SrIn<sub>4</sub> in No. 139 by PBE -> total magnetic moment per atom 0.0 μB/atom
CsNiScTe3 in Cmcm by r2SCAN -> total magnetic moment per atom 0.0 μB/atom
Rh<sub>6</sub>Sn<sub>5</sub>B<sub>2</sub> in No. 189 by PBE -> total magnetic moment per atom 0.0 μB/atom
WMo<sub>2</sub>Rh<sub>6</sub>Zn in No. 38 by r2SCAN -> total magnetic moment per atom 0.0 μB/atom